Calculated properties

HISS run on a regular Si-Si bond near the interface of SiO2 on relaxed Si0.75Ge0.25(001), 0.7 Å into the Si0.75Ge0.25 from interface 2, at a site bonded to 1 O + 3 Si, Fermi level at the VBM of Si0.75Ge0.25 (remark: one site in one model; not checked against measurements) finished: formation energy from the neutral site as built (charge 0) = 0.00 eV